At the BLYP level, the neutral Ag self-interstitial in SrAg4Ge2 (P2/m, no. 10) (28-atom cell, from the pure elements) (remark: doubtful: it includes the strain energy of another functional's geometry) shows a formation energy of 2.57 eV.

According to DFT-r2SCAN, a neutral C interstitial in Au6Cu (P4/mmm) (28-atom cell) has a density of states within about 0.4 eV of the Fermi level of 0.281 states/eV per atom.

At the GW (G0W0 from PBE) level, ordered K0.75Na0.25H (Pm-3m, no. 221) shows a calculated band gap of 4.63 eV.

At the DFT-PBEsol level, CoNi7 (Fm-3m, no. 225) shows a density of states within about 0.4 eV of the Fermi level of 1.412 states/eV per atom, a spin polarisation near the Fermi level of -70.16 % and a largest spin moment on one atom of 1.742 μB.

According to TASK, V2AgO6 (P-1, no. 2) has a largest spin moment on one atom of 0.474 μB.

According to HISS, Ni substituting for Al in C11b Cr2Al (I4/mmm) (11.1% Ni) has a density of states within about 0.4 eV of the Fermi level of 0.405 states/eV per atom.

At the EAM (force field) level, CuAl5 (P4/mmm, no. 123) shows a volume of 14.8 Å³/atom.

At the SevenNet-l3i5 (machine-learned potential) level, Ga4Al2N3As2P (R3, no. 146) shows a volume of 16.3 Å³/atom.

According to optB88-vdW, a neutral Sn-on-Nb antisite (site 2 of 2) in SnZrNb2S8 (P2/m) (24-atom cell, from the pure elements) (remark: doubtful: it includes the strain energy of another functional's geometry) has a formation energy of 2.66 eV.

According to r2SCAN+D3(BJ), Ge substituting for Ta (site 2 of 2) in 6R-TaS2 (R3m) (1 in 8) has a density of states within about 0.4 eV of the Fermi level of 0.381 states/eV per atom.

At the DFT-r2SCAN level, Cl incorporated on the O sublattice in Sr2CoO2Br2 (I4/mmm, no. 139) (1 in 10) shows a density of states within about 0.4 eV of the Fermi level of 0.130 states/eV per atom, a spin polarisation near the Fermi level of -61.01 %, a net spin moment of the cell of 13.17 μB and a largest spin moment on one atom of 2.396 μB.

According to PET-OMAD-S+D3(BJ) (machine-learned potential), a neutral Ga antisite on the As site (site 2 of 3) in ordered GaP0.125As0.875 (Fmm2, no. 42) (32-atom cell, from the pure elements) has a formation energy of 2.00 eV.

According to DFT-r2SCAN, CdIn2O4 (I41/amd, no. 141) has a lattice constant a of 6.524 Å and a lattice constant c of 9.222 Å.

According to EAM (force field), Ni3Ag5 (Cmmm, no. 65) has a volume of 15.2 Å³/atom.

According to DFT-r2SCAN, a neutral La vacancy defect in LaRuNAs (P4/nmm, no. 129) (32-atom cell) has a largest shift of a host atom of 0.231 Å.

At the AM05 level, the (101) surface of VWSn (I4/mmm) (6.2 Å film) (remark: doubtful: it includes the strain energy of another functional's geometry) shows a surface energy of 2.37 J/m2.

According to DFT-PBEsol, Mn4Co8SiGe3 (Pm-3m, no. 221) has a formation energy of -0.33 eV/atom.

According to DFT-r2SCAN, the (11-20) surface of RuNi (P3m1, no. 156) (6.6 Å film) has a work function of 4.52 eV.

At the DFT-HSE06 level, In6NP3As2 (Cm) shows a calculated gap between filled and empty levels of 0.000 eV.

According to DFT-r2SCAN, Sc2Ir3RuAs4 (C222) has a formation energy of -0.51 eV/atom.

According to DFT-PBEsol, Mo incorporated on the Mn sublattice in TiMnRuAl (F-43m, no. 216) (1 in 8) has a density of states within about 0.4 eV of the Fermi level of 0.887 states/eV per atom, a spin polarisation near the Fermi level of -62.36 % and a largest spin moment on one atom of 2.453 μB.

At the mBEEF level, Cr5Mn (Cmmm, no. 65) shows a density of states within about 0.4 eV of the Fermi level of 0.921 states/eV per atom.

At the PET-MAD-S 1.6 (machine-learned potential) level, Ti2PtSiGe (Pmc21, no. 26) shows a volume of 15.3 Å³/atom.

According to GAM, BaCdBiF (P4/nmm, no. 129) has a calculated smallest direct gap of 0.366 eV.